First-principles data

Y₂Co₃NiP₄ (P-4m2) by r2SCAN (remark: metallic, and in good metals electrons carry most of the heat) => bulk over shear modulus 1.81, longitudinal sound speed 6.62 km/s, transverse sound speed 3.74 km/s, mean sound speed 4.16 km/s, Debye temperature 515 K, minimum lattice thermal conductivity 1.4 W/(m K)
Sr₃Pd₄Sn₂ (C2/m) by r2SCAN (remark: metallic, and in good metals electrons carry most of the heat) => bulk over shear modulus 2.71, longitudinal sound speed 3.69 km/s, transverse sound speed 1.83 km/s, mean sound speed 2.06 km/s, Debye temperature 209 K, minimum lattice thermal conductivity 0.48 W/(m K)
MgPt3Ga2 (P6/mmm) by r2SCAN (remark: metallic, and in good metals electrons carry most of the heat) => bulk over shear modulus 2.19, longitudinal sound speed 4.56 km/s, transverse sound speed 2.43 km/s, mean sound speed 2.71 km/s, Debye temperature 309 K, minimum lattice thermal conductivity 0.77 W/(m K)
NiIr₆Ga₅ (Immm) by r2SCAN (remark: metallic, and in good metals electrons carry most of the heat) => bulk over shear modulus 2.75, longitudinal sound speed 4.83 km/s, transverse sound speed 2.39 km/s, mean sound speed 2.68 km/s, Debye temperature 334 K, minimum lattice thermal conductivity 0.94 W/(m K)
CaTiMo(PO₄)₃ (R3c) by r²SCAN+U => bulk over shear modulus 2.42, longitudinal sound speed 7.78 km/s, transverse sound speed 4.02 km/s, mean sound speed 4.50 km/s, Debye temperature 565 K, minimum lattice thermal conductivity 1.6 W/(m K)
LaGeTeO₆ (P312) by r2SCAN => bulk over shear modulus 2.90, longitudinal sound speed 5.94 km/s, transverse sound speed 2.89 km/s, mean sound speed 3.25 km/s, Debye temperature 404 K, minimum lattice thermal conductivity 1.1 W/(m K)
NbNi₂Zn₃ (P4/mmm) by r2SCAN (remark: metallic, and in good metals electrons carry most of the heat) => bulk over shear modulus 3.05, longitudinal sound speed 5.23 km/s, transverse sound speed 2.50 km/s, mean sound speed 2.81 km/s, Debye temperature 356 K, minimum lattice thermal conductivity 1.0 W/(m K)
LaCoAl₂ (Cmcm) by r2SCAN (remark: metallic, and in good metals electrons carry most of the heat) => bulk over shear modulus 1.67, longitudinal sound speed 4.91 km/s, transverse sound speed 2.83 km/s, mean sound speed 3.15 km/s, Debye temperature 351 K, minimum lattice thermal conductivity 0.83 W/(m K)
La₆Bi₂Sb₃Se (C2/m) by r²SCAN+rVV10 (remark: metallic, and in good metals electrons carry most of the heat) => bulk over shear modulus 1.74, longitudinal sound speed 3.87 km/s, transverse sound speed 2.21 km/s, mean sound speed 2.46 km/s, Debye temperature 225 K, minimum lattice thermal conductivity 0.44 W/(m K)
Y₄TiSi₂O₉F₆ (Cmcm) by r2SCAN => bulk over shear modulus 2.23, longitudinal sound speed 7.16 km/s, transverse sound speed 3.79 km/s, mean sound speed 4.24 km/s, Debye temperature 542 K, minimum lattice thermal conductivity 1.5 W/(m K)
Lu2Ni21B6 (Fm-3m) by r2SCAN (remark: metallic, and in good metals electrons carry most of the heat) => bulk over shear modulus 2.54, longitudinal sound speed 6.04 km/s, transverse sound speed 3.07 km/s, mean sound speed 3.44 km/s, Debye temperature 474 K, minimum lattice thermal conductivity 1.5 W/(m K)
Nb₂Se₃S (P3m1) by r²SCAN+rVV10 (remark: metallic, and in good metals electrons carry most of the heat) => bulk over shear modulus 1.68, longitudinal sound speed 3.80 km/s, transverse sound speed 2.19 km/s, mean sound speed 2.43 km/s, Debye temperature 260 K, minimum lattice thermal conductivity 0.59 W/(m K)
Sc₅ZrAl₆ (Immm) by r2SCAN (remark: metallic, and in good metals electrons carry most of the heat) => bulk over shear modulus 2.21, longitudinal sound speed 6.31 km/s, transverse sound speed 3.36 km/s, mean sound speed 3.75 km/s, Debye temperature 418 K, minimum lattice thermal conductivity 1.0 W/(m K)
In₂AlAs₃ (I-4m2) by r²SCAN+rVV10 => bulk over shear modulus 1.99, longitudinal sound speed 4.64 km/s, transverse sound speed 2.54 km/s, mean sound speed 2.83 km/s, Debye temperature 284 K, minimum lattice thermal conductivity 0.61 W/(m K)
Ti₃Co₂Rh (P4/mmm) by r2SCAN (remark: metallic, and in good metals electrons carry most of the heat) => bulk over shear modulus 2.30, longitudinal sound speed 6.19 km/s, transverse sound speed 3.25 km/s, mean sound speed 3.63 km/s, Debye temperature 450 K, minimum lattice thermal conductivity 1.2 W/(m K)
FeTa₃(PO₄)₆ (R3) by r²SCAN+U => bulk over shear modulus 1.53, longitudinal sound speed 5.61 km/s, transverse sound speed 3.31 km/s, mean sound speed 3.67 km/s, Debye temperature 453 K, minimum lattice thermal conductivity 1.2 W/(m K)